DFT results

Q: What does RPBE give for Y at the Σ3 (112)[1-10] symmetric tilt grain boundary in bcc Mo (one solute atom per 0.73 nm²) (remark: only its sign in r2SCAN was checked against measurements)?
A: The solute-induced change in the work of separation per solute atom in the Rice-Wang model, lowest-energy site on either fracture surface (negative = embrittling) is -2.56 eV.

Q: What does RPBE give for Si-site Mn at the (113) twin boundary in the C54 phase of TiSi₂ (boundary solute density of one atom per 0.72 nm², a, b and c assigned from shortest to longest axis) (remark: not checked against measurements; the fracture surfaces are metastable; may depend strongly on the coverage)?
A: The free-surface minus interface segregation energy per solute atom (Rice-Wang, negative = embrittling), with the solute at its as-cleaved surface site is 0.87 eV.

Task: estimate the DFT (PBEsol) result for Ni at the Σ13 (31-40) symmetric tilt grain boundary about [0001] in hcp Ru (one impurity atom per 0.83 nm²) (remark: only its sign in r2SCAN was checked against measurements).
Answer: free-surface minus interface segregation energy per solute atom (Rice-Wang, negative = embrittling), with the solute at its as-cleaved surface site -0.10 eV

Task: estimate the DFT (PBEsol) result for indium at the Σ5 (310)[001] symmetric tilt grain boundary in fcc rhodium (one impurity atom per 0.91 nm²) (remark: only its sign in r2SCAN was checked against measurements).
Answer: free-surface minus interface segregation energy per solute atom (Rice-Wang, negative = embrittling), with the solute at its as-cleaved surface site -0.69 eV

Task: estimate the DFT (PBEsol) result for N interstitial at the (114)[1-10] symmetric tilt GB in C11b WSi₂ (one impurity atom per 0.82 nm²) (remark: not checked against measurements).
Answer: free-surface minus interface segregation energy per solute atom (Rice-Wang, negative = embrittling), with the solute at its as-cleaved surface site -1.64 eV

Q: What does DFT (PBEsol) give for Si at the Ir(111)/α-Al₂O₃(0001) coincidence interface with Al-terminated α-Al₂O₃ (areal solute density 1/0.77 nm⁻², commensurate 3:1 surface cells, θ = 30°, ε(Al₂O₃) = -1.1%, -1.1%) (remark: the same calculation in r2SCAN missed its lab check; an idealized interface, with no sites tried inside the Al2O3; the cell's two interfaces act on each other across the thin layer)?
A: The change in Griffith work of interfacial separation per solute atom (Rice-Wang, negative if embrittling), solute on the iridium fracture surface is 0.61 eV.